DFT results

amorphous oxide with a metal composition of In:Ga:Zn = 5:1:3, 96 O atoms, pristine, quenched model 6 by r²SCAN with semicore states (remark: such values missed their lab check; a learned potential made the glass) => absolute oxygen-17 quadrupolar coupling C_Q averaged over all oxygen atoms 3.07 MHz, ⟨abs(C_Q)⟩ of ¹⁷O over the 26 sites with 3 metal–O bonds each 4.54 MHz, ⟨abs(C_Q)⟩ of ¹⁷O over the 67 sites with 4 metal–O bonds each 2.53 MHz, ⟨abs(C_Q)⟩ of ¹⁷O over the 3 sites with 5 metal–O bonds each 2.52 MHz
a-GaZnO (Ga:Zn = 2:1), 96 O atoms, pristine, quenched model 5 by LAK on r²SCAN geometries (remark: such values missed their lab check; a learned potential made the glass) => absolute oxygen-17 quadrupolar coupling C_Q averaged over all oxygen atoms 4.33 MHz, ⟨abs(C_Q)⟩ of ¹⁷O over the 76 sites with 3 metal–O bonds each 4.73 MHz, ⟨abs(C_Q)⟩ of ¹⁷O over the 20 sites with 4 metal–O bonds each 2.78 MHz
amorphous oxide with a metal composition of In:Ga:Zn = 2:1:3, 90 O atoms, pristine, quenched model 6 by r²SCAN with semicore states (remark: such values missed their lab check; a learned potential made the glass) => absolute oxygen-17 quadrupolar coupling C_Q averaged over all oxygen atoms 3.06 MHz, ⟨abs(C_Q)⟩ of ¹⁷O over the 22 sites with 3 metal–O bonds each 4.63 MHz, ⟨abs(C_Q)⟩ of ¹⁷O over the 65 sites with 4 metal–O bonds each 2.58 MHz, ⟨abs(C_Q)⟩ of ¹⁷O over the 3 sites with 5 metal–O bonds each 1.85 MHz